DFT results

* initially bare monoclinic HfO2 (-111) surface after exchanging 3.1 O nm⁻² for 2 F apiece, simulation cell with a 1.31 nm² cross-section parallel to the surface: r2SCAN+rVV10 (remark: from a provisional projection) back-bond strength as mean ICOHP before modification, Hf–O bonds that stay intact at surface Hf bonding to 1 added F -4.26 eV, final-state average ICOHP of the unbroken back bonds to O of surface Hf atoms having 1 added F neighbors -4.39 eV
* rearranged OH-terminated amorphous InGaZnO4 with 6.9 OH/nm² replaced by Br, simulation cell with a 1.16 nm² cross-section parallel to the surface: r2SCAN+rVV10 (remark: a rebuilt layer, which a real surface needn't reach; from a provisional projection; one patch of a glass that a learned potential made) back-bond strength as mean ICOHP before modification, In–O bonds that stay intact at surface In bonding to 3 added Br -3.41 eV, final-state average ICOHP of the unbroken back bonds to O of surface In atoms having 3 added Br neighbors -3.50 eV
* a rearranged form of amorphous Al2O3 with OH, after replacing 1.8 OH per nm² by Cl, 1.11 nm² cell: r2SCAN+rVV10 (remark: a rebuilt layer, which a real surface needn't reach; from a provisional projection; one patch of a glass that a learned potential made) back-bond strength as mean ICOHP before modification, Al–O bonds that stay intact at surface Al bonding to 1 added Cl -5.83 eV, final-state average ICOHP of the unbroken back bonds to O of surface Al atoms having 1 added Cl neighbors -4.98 eV